Calculated properties

Task: estimate the hybrid DFT (HSE06) result for NaReO4 (space group Pnma).
Answer: computed minimum direct band gap 6.20 eV, computed Eg^SOC 6.17 eV, calculated density 4.27 g/cc and energy above the lowest-energy combination of other phases -201 meV atom⁻¹
In experiments on NaReO4 (I41/a), the density is 5.39 g/cm³.